When a neutral missing scandium atom in Sc2IrCrO8 (space group Cmmm) (24-atom cell) is calculated with HSE06 hybrid DFT, the net spin moment of the cell is 1 μB and the largest spin moment on one atom is 1.471 μB.
We ran DFT (PBEsol) on YMnCrSi2 (space group I-4m2) and found that its density of states within about 0.4 eV of the Fermi level is 0.925 states/eV per atom and its largest spin moment on one atom is 1.911 μB.
When a neutral missing rubidium atom (8-fold site) in Rb2AsP2 (space group Fmmm) (50-atom cell) is calculated with B1WC (remark: doubtful), the net spin moment of the cell is 1 μB.
When Co2Pd2Ni5(100) surface (space group C2/m) (5.1 Å film) is calculated with EAM (force field), the surface energy is 2.1 J/m².
We ran DFT (PBEsol) on selenium replacing silicon in pyrite-type SiN2 (1 in 16) and found that its calculated widest gap near the Fermi level is 2.300 eV and its calculated gap between filled and empty levels is 2.300 eV.
When SrNiO3(10-10) surface (space group P63mc) (18.5 Å film) is calculated with SOGGA, the electron affinity is 2.9 eV.
We ran DFT (PBEsol) on AgIn2Te3I(010) surface (space group Cm) (8.9 Å film) and found that its ionization potential is 5.1 eV.
We ran HSE06 hybrid DFT on ScGaO3(001) surface (space group C2/c) (7.9 Å film) and found that its calculated band gap is 4.6 eV.
We ran DD-r2SCANH on Mg3V2O8 (space group R-3m) and found that its calculated band gap is 5.9 eV. In experiments on Mg3V2O8 (Cmce), the optical gap is 3.85 eV (fundamental absorption boundary, optical absorption).
We ran DFT-LDA on perovskite YScO3(001) surface (8.1 Å film) and found that its electron affinity is 2.7 eV.
We ran r2SCAN+SOC on zinc replacing aluminum (next to 12 Ag) in Ag7Al3 (space group P-1) (1 in 9) (remark: doubtful: it includes the strain energy of another functional's geometry) and found that its substitution energy is 0.1 eV.
When magnesium replacing aluminum (next to 3 As and 1 P) in In3Al3PAs5 (space group Pm) (1 in 6) is calculated with DFT (PBEsol), the substitution energy is 0.5 eV.
We ran r2SCAN+SOC on a neutral W-on-In antisite in WPt6In (space group P4/mmm) (32-atom cell, from the pure elements) (remark: doubtful: it includes the strain energy of another functional's geometry) and found that its formation energy is 2.3 eV.
When Ti2SbS (space group R3m) is calculated with HSE12, the density of states within about 0.4 eV of the Fermi level is 0.449 states/eV per atom.
We ran r2SCAN+D3(BJ)-ATM on a neutral missing palladium atom (site 4 of 5) in NbPd14Zn (space group P4/mmm) (32-atom cell) and found that its density of states within about 0.4 eV of the Fermi level is 0.888 states/eV per atom.
When Ru2CuAl3(101) surface (space group P4/mmm) (11.4 Å film) is calculated with PET-MAD-S 1.6 (machine-learned potential), the surface energy is 2.7 J/m².